Calculated properties

With hybrid DFT (HSE06), we obtain for W substituting for Mo (next to 6 Mo and 2 Ta) in TaMo8 [I4/mmm] (1 in 24) (remark: doubtful: it includes the strain energy of another functional's geometry) a ΔE_sub of 0.04 eV.
Calculations on Sb replacing Se (site 1 of 4) in triclinic Sn3HfSe8 [P-1, triclinic] (1 out of 16) with DFT (LDA) (remark: doubtful: it includes the strain energy of another functional's geometry) yield a ΔE_sub of 1.45 eV.
With r2SCAN+D3(BJ)-ATM, we obtain for Ge replacing In (site 1 of 2) in tetragonal SnIn3Pd12 [P4/mmm, tetragonal] (1 out of 6) a ΔE_sub of 0.56 eV.
Calculations on In substituting for Sn (site 2 of 4) in Sn4GeS4Se6 [P3m1] (1 in 12) with rVV10 (remark: doubtful: it relaxed to a cell whose proportions differ from the given one's by over 8%) yield a ΔE_sub of 0.26 eV.
Calculations on Te replacing Se (site 5 of 5) in monoclinic Sn4Ge4SSe7 [Pm, monoclinic] (1 out of 14) with DFT (LDA) (remark: doubtful: it includes the strain energy of another functional's geometry) yield a ΔE_sub of 0.48 eV.
Calculations on Ti replacing Zr in tetragonal Nb3ZrC2N2 [P4/mmm, tetragonal] (1 out of 4) with SevenNet-0 (machine-learned potential) yield a ΔE_sub of 0.16 eV.
With MACE-MPA-0 (machine-learned potential), we obtain for Fe substituting for Ir in ZrIrP [P31m] (1 in 9) a ΔE_sub of -0.05 eV.
Calculations on Al replacing Ge in trigonal SnGeSi6 [P3m1, trigonal] (1 out of 4) with r2SCAN+SOC (remark: doubtful: it includes the strain energy of another functional's geometry) yield a ΔE_sub of 0.49 eV.
Calculations on Cu replacing Sn (7-fold site) in cubic Sn7Ru3 [Im-3m, cubic] (1 out of 28) with r2SCAN+rVV10 (remark: doubtful) yield a ΔE_sub of 1.95 eV.
With MACE-MPA-0 (machine-learned potential), we obtain for Pd replacing Si in cubic bismuth orthosilicate (Bi4Si3O12) [I-43d, cubic] (1 out of 6) a ΔE_sub of 9.67 eV.
Calculations on Ge replacing Ga (4-fold site) in orthorhombic Ga3NiIr4Y2 [C222, orthorhombic] (1 out of 9) with DFT (PBEsol) yield a ΔE_sub of -0.11 eV.
With r2SCAN+rVV10, we obtain for Sb replacing Te (next to 3 Hg and 1 Zn) in orthorhombic ZnHgTe2 [Pmn21, orthorhombic] (1 out of 16) a ΔE_sub of 1.10 eV.